Simulation summary

We ran r²SCAN+rVV10 on the etch step (*Ge)Ge(OH)3 + H2O(g) + NH3(g) → *GeH + Ge(OH)4(g) + NH3(g) (H2O breaking the last Ge-Ge back bond, with NH3 as the proton's relay; once the site has reacted with 2 H2O) on Ge(111) with a single hydrogen atom chemisorbed on each first-layer germanium atom (lateral cell size: 1.25 nm²) (remark: its k-points omit Γ, so the gap may be too wide; may include the relief of strain in an etched pit) and found that its highest occupied energy level of the slab relative to vacuum after the reaction step and removal of any gaseous product is -4.71 eV and its lowest unoccupied eigenvalue of the reacted slab, referenced to the vacuum level, with no gas-phase products present is -3.15 eV. When the reaction O-Si(NCO)3* + H2O → O-Si(NCO)2(OH)* + HNCO (co-reactant's ligand exchange; following O-H* + Si(NCO)4 → O-Si(NCO)3* + HNCO; the grafted Si is bonded to one O of the surface) on amorphous SiO2 with 4.1 × 10¹⁴ OH groups/cm² (computational cell spanning 1.45 nm^2) is calculated with r²SCAN+rVV10 (remark: one patch of a glass that a learned potential made), the top of the slab's occupied states referenced to vacuum before the step is -8.15 eV, the lowest unoccupied eigenvalue of the slab prior to the step (E_vac = 0) is -2.04 eV and the Δμ⊥ per cell (TS minus unreacted surface, positive toward vacuum) is -0.17 e Å.